Simulation summary

Calculations on the (211) In2Ti2O7 surface (space group Fd-3m, No. 227) with r²SCAN (remark: perhaps lowered by a distortion) yield a surface energy σ of 1.01 J/m^2.

Calculations on the (201) surface of CuTeSe (space group P213) with RPBE yield a work function Φ of 4.90 eV.

With r2SCAN+rVV10, we obtain for Th2OsGe (space group P21/m, No. 11) a formation enthalpy of -0.59 eV per atom.

With HSE06, we obtain for Hf6OsMo11O48 (space group Cm, No. 8) a calculated electronic band gap of 2.36 eV.

With r²SCAN, we obtain for the (0001) Zr5NiSb3 surface (space group P63/mcm, No. 193) (no spin) a work function Φ of 3.31 eV.

With r²SCAN, we obtain for the (101) surface of Ba4Fe4O11 (space group P1) a surface energy σ of 0.90 J/m^2.

With HSE06, we obtain for Bi3InO6 (space group Cmc21) a minimum vertical separation between the two lowest conduction bands near the CBM (HSE06, up to 5 eV) of 0.42 eV.

Calculations on the (-211) Pd13Ge2 surface (space group P-1, No. 2) with RPBE yield a surface energy σ of 1.09 J/m^2.

With r²SCAN, we obtain for La36NbW5O72 (space group P-1, No. 2) (remark: the magnetic order is undecided) a net magnetization of 0.01 Bohr magnetons per atom.

With r²SCAN, we obtain for the (10-11) YbMg2Bi2 surface (space group P-3m1, No. 164) an adsorption energy of the undissociated H2 molecule with the r²SCAN meta-GGA of -0.12 eV.

With r²SCAN, we obtain for the V_S^{×} defect in 4H-SnS2 (S-rich) a formation energy E_f of 2.04 eV.

With r²SCAN, we obtain for the Vac_O^{×} defect in hollandite-type KV4O8 (O-rich) a formation energy E_f of 3.57 eV.

Calculations on thortveitite-type Cd2As2O7 (space group C2/m, No. 12) with an optimally tuned hybrid (PBE-based) yield a tuned percentage of short-range HF exchange of 28.8 % and a position variance ⟨r²⟩ − ⟨r⟩² of the tuning Wannier function of 0.84 Å².

With r²SCAN, we obtain for the (011) NbGe surface (space group Immm, No. 71) a surface energy σ of 1.53 J/m^2.

Calculations on Sn2Ta2O7 (space group Cmc21, No. 36) with HSE06 yield a calculated E_g (direct) of 3.29 eV, a calculated E_gap with SO coupling of 2.81 eV, a crystallographic density D_x of 7.69 g/cm3 and an energy above the lowest-energy combination of other phases of 96 meV atom⁻¹. Measurements on Sn2Ta2O7 (sukulaite, Fd-3m) find a density of 8.33 g/cm³ (synthetic).

With r²SCAN, we obtain for ZrCuP2 (space group P4/nmm, No. 129) a crystallographic density D_x of 5.97 g/cm3, an energy above the lowest-energy combination of other phases of 41 meV atom⁻¹, a cohesion energy of 4.94 eV per atom and a total density of states (TDOS) at E_F of 0.34 per eV per atom.

With r²SCAN, we obtain for diopside (CaMgSi2O6) a crystallographic density D_x of 3.27 g/cm3, an energy above the lowest-energy combination of other phases of -16 meV atom⁻¹ and a cohesion energy of 6.21 eV per atom. In experiments on CaMgSi2O6 (C2/c), the density is 3.29 g/cm³ (diopside, single crystal).

With r²SCAN, we obtain for the (110) ScRhSb surface (space group F-43m, No. 216) a work function Φ of 3.98 eV.

Calculations on BaSbTe3 (space group P212121) with the study of doping limits (r2SCAN+rVV10, against HSE06's band edges) yield an n-type doping limit below the CBM of 0.19 eV, an E_F − E_V at the p-type doping limit of -0.14 eV and a minimum of the electron and hole doping limits of -0.14 eV.

With r2SCAN+D4, we obtain for MoTeSe (space group Pnma, No. 62) a crystallographic density D_x of 7.07 g/cm3 and an energy above the lowest-energy combination of other phases of 14 meV atom⁻¹.

With r²SCAN, we obtain for Rh16W7O44(ClO4) (space group Fmmm, No. 69) a crystallographic density D_x of 7.95 g/cm3, an energy above the lowest-energy combination of other phases of 114 meV atom⁻¹ and a cohesion energy of 5.23 eV per atom.

Calculations on the (11-20) HgGa4Sb4Te surface (space group R3m, No. 160) with HSE06, as a correction to r2SCAN+rVV10 yield an IP (HSE06) of 4.82 eV and an electron affinity (EA) from the HSE06 hybrid functional of 4.26 eV.

With r²SCAN, we obtain for γ-TiAl a crystallographic density D_x of 3.86 g/cm3, an energy above the lowest-energy combination of other phases of -22 meV atom⁻¹, a cohesion energy of 4.58 eV per atom and a total density of states (TDOS) at E_F of 0.76 per eV per atom. In experiments on TiAl (L1_0, P4/mmm), the cohesive energy is 4.51 eV per atom. In experiments on TiAl (γ, L1_0, P4/mmm), the density is 3.837 g/cm³.

With r²SCAN, we obtain for the (101) surface of Au4Sb2O5 (space group Pnna) a surface energy σ of 0.31 J/m^2.

Calculations on Hf2TaMn3 (space group Pbcm) with r2SCAN+rVV10 yield a shear modulus G of 78 GPa and a modulus of elasticity of 187 GPa.

With HSE06, we obtain for ordered Hg0.5Zn0.5O (space group R-3m, No. 166) a calculated electronic band gap of 2.23 eV.

With r2SCAN, against HSE06's band edges, we obtain for Cl on N's site in MoN2 (space group P-6m2) a donor level below the CBM of 0.49 eV and a min(E_T − E_V, E_C − E_T) for the deepest defect level of 0.57 eV.

Calculations on ZnSe2 (space group P-421m, No. 113) with r²SCAN yield a hydrogenic donor binding energy of 127.5 meV, a donor Bohr radius of 7.9 Å and a total (electronic + ionic) dielectric constant ε_0 for screening of a point charge of 7.2.

Calculations on Pa (space group I4/mmm) with r²SCAN yield a crystallographic density D_x of 15.67 g/cm3, an energy above the lowest-energy combination of other phases of 1 meV atom⁻¹, a cohesion energy of 6.37 eV per atom and a total density of states (TDOS) at E_F of 2.16 per eV per atom. Experimentally, Pa (I4/mmm) has a density of 15.37 g/cm³ (alpha, body-centred tetragonal) and a cohesive energy of 607 kJ/mol (atomisation enthalpy at 298 K).

With r2SCAN+rVV10, we obtain for the (33-1) Sc3SbS surface (space group C2/c, No. 15) a work function Φ of 3.47 eV.

With the study of a defect (r2SCAN, along one configuration coordinate), we obtain for the Mo_V defect in Zn6VO4(PO4)3 (space group P1, No. 1) a FWHM of the defect emission band at 300 K of 0.77 eV and a HR factor of the defect of 16.3.

Calculations on In8(BF6)(AsF6)7 (space group R-3, No. 148) with r²SCAN (remark: the magnetic order is undecided) yield a net magnetization of 0.03 Bohr magnetons per atom.